First-principles data

optB88-vdW gives SnZr2Se6 in P-31m a cell volume per atom of 26.2 Å³ per atom.
r²SCAN gives ZnHg4S4Se in R3m a ρ of 7.017 g/cm3, an average nearest-neighbour interatomic distance of 2.502 angstrom, a unit cell dimension a of 4.154 angstrom, a length of lattice vector c of 51.08 angstrom and a mean distance d_avg of the 4 nearest atoms from the Hg site of 2.569 angstrom.
r²SCAN gives CuZrSiP in P4/nmm a cell volume per atom of 15.2 Å³ per atom.
HSE gives AlB2-type NbB2 in P6/mmm a mean density of states in a window of roughly ±0.2 eV centred on E_F of 0.289 states/eV per atom and a mean carrier speed at the Fermi energy of 9.655 10⁵ m/s.
RPA@r2SCAN gives BiAgCa in P6_3/mmc a ΔH_f of -0.56 eV atom⁻¹.
HSE gives Sn3MgN in Pm-3m a calculated VBM–CBM gap of 0.00 eV.
HSE gives ZnHgMg2S4 in R3m (in the unit cell of Cd2HgZnS4) an average nearest-neighbour interatomic distance of 2.476 angstrom and a mean distance d_avg of the 4 nearest atoms from the Mg site of 2.502 angstrom.
r²SCAN predicts that KLaIn2Cl6 in R3 has a cell volume per atom of 34.5 Å³ per atom.
PET-MAD-S 1.6 (machine-learned potential) gives Sn6InCu in R-3 (remark: doubtful: it relaxed to a cell whose proportions differ from the given one's by over 8%) a cell volume per atom of 26.0 Å³ per atom.
SG4 gives InCu2Y2 in P4/mbm (uniaxial [110] strain of +2.4%) a calculated VBM–CBM gap of 0.00 eV.
TASK predicts that scrutinyite-type SnO2 (uniaxial [001] strain of -1.2%) has an optical transition energy (median) of 11.42 eV.
HSE gives Ga2AlAs3 in Cmc21 (Cmc21 order with 33% unlike pairs) a ΔH_f of -0.52 eV atom⁻¹.